First-principles data

Task: estimate the r²SCAN result for interstitial Al in MnNi5 (Cmmm).
Answer: ΔM_tot of the cell on adding one Al atom 0.10 Bohr magnetons

Task: estimate the r²SCAN+rVV10 result for interstitial Al in Cd5Te4Se (P3m1).
Answer: ΔM_tot of the cell on adding one Al atom 0.00 Bohr magnetons

Task: estimate the r²SCAN+rVV10 result for an Al interstitial (Al_i) in Ga2SiTe (I-42d).
Answer: ΔM_tot of the cell on adding one Al atom 0.00 Bohr magnetons

Task: estimate the r²SCAN result for interstitial Al in Zr3Zn3N (Fd-3m).
Answer: ΔM_tot of the cell on adding one Al atom 0.00 Bohr magnetons

Q: What does r²SCAN give for interstitial Al in wadsleyite (Mg2SiO4) (Imma)?
A: The ΔM_tot of the cell on adding one Al atom is 0.00 Bohr magnetons.

Task: estimate the r²SCAN result for an Al interstitial (Al_i) in Pt5Ge (C2/m).
Answer: ΔM_tot of the cell on adding one Al atom 0.00 Bohr magnetons

Q: What does r²SCAN give for interstitial Al in CoNi7Si8 (P-1)?
A: The ΔM_tot of the cell on adding one Al atom is 0.00 Bohr magnetons.

Q: What does r²SCAN give for an Al interstitial (Al_i) in NiBaO2 (Cmcm)?
A: The ΔM_tot of the cell on adding one Al atom is 3 Bohr magnetons.